Simulation summary

When a (0001) slab of hcp cadmium (P6_3/mmc, No. 194) (7.9 Å thick film) is calculated with LDA (remark: doubtful: the k-mesh, or the interpolation on it, may be too coarse), the density of states within about 0.2 eV of the Fermi energy is 0.315 states/eV per atom.
When a (110) slab of PdPtFe2 (Pmmm, No. 47) (4.3 Å thick film) is calculated with revPBE, the net spin moment is 1.7 μB/atom.